DFT results

1. WC-type MoN, uniaxially strained by -2% along [1-100]: GGA-PBEsol average strain perpendicular to the loading direction 0.458 %
2. tetragonal tungsten rhenium oxide (WReO₆) in P4/mmm, uniaxially strained by +1% along [001]: GGA-PBEsol average strain perpendicular to the loading direction -0.069 %